| Formula | Space group | Theory | Calculated band gap [eV] |
|---|---|---|---|
| monoclinic KSi2P3 | C2/c | r²SCAN | 1.2 |